{"formula": "methylated amorphous SiO2 (a model of SiOCH), with 2.8 Si-CH3 and 1.4 OH per nm²", "case": "reaction O-H* + CoCp2 → O-Co(C5H5)* + CpH (CoCp2 = bis(cyclopentadienyl)cobalt) at a full inhibitor layer of (dimethylamino)trimethylsilane (bound by SiMe3(NMe2) + H* → SiC3H9* + C2H7N; 0.7 per nm²), 1.45 nm² cell", "xc": "r2SCAN+rVV10", "remark": "one patch of a glass that a learned potential made; the slab may have a lower form", "reacting H-C distance at the transition state [Å]": 1.38, "reacting Co-O distance at the transition state [Å]": 1.92, "reacting O-H distance at the transition state [Å]": 1.24, "reacting Co-C distance at the transition state (shortest of 5) [Å]": 2.15, "reacting Co-C distance at the transition state (longest of 5) [Å]": 3.40}
{"formula": "N dopant at the O site of amorphous In-Ga-O with cation ratio In:Ga = 3:1", "case": "O site, original bond lengths 1.95 Å (Ga) and 2.14, 2.26, 2.45 Å (In)", "xc": "DD-PBE0", "remark": "a learned potential made the glass; not checked against measurements, and a related check on crystals missed; a single hole may be bound too weakly; one site in one model", "transition level below conduction band (+1/0) [eV]": 0.85, "transition level below conduction band (0/-1) [eV]": 1.09, "transition level above valence band (+1/0) [eV]": 2.17, "transition level above valence band (0/-1) [eV]": 1.92}
{"formula": "(2×2)-O/Ru(0001) (0.25 ML, hcp hollow)", "case": "N atom (bonded to 2 C and Si) of intact adsorbed trimethyl(pyrrolidino)silane, 0.99 nm⁻² coverage", "xc": "r2SCAN on r2SCAN+rVV10 geometries", "Bader charge of N (ground state) [e]": -1.51, "Bader charge of N (with the core hole, counting its charge) [e]": -1.34, "adsorbate's gain of Bader electrons with the core hole (which overstates the charge transfer)": 0.41}
{"formula": "gas-phase dissociative ionization e⁻ + PH2(OiPr) → PH2⁺ + OiPr + 2 e⁻", "xc": "r2SCAN-D4//ωB97X-D3(BJ)", "remark": "not checked against measurements", "thermochemical threshold energy at 0 K [eV]": 13.27}